crystal  case  functional  remark  quadrupole coupling C_Q of ⁶⁷Zn [MHz]
InGaZnO4 (amorphous)  Zn atom (bonded to 4 O at 1.90 to 2.14 Å), defect-free, melt-quenched sample 2  LAK on r2SCAN geometries  such values missed their lab check; a learned potential made the glass  -24.4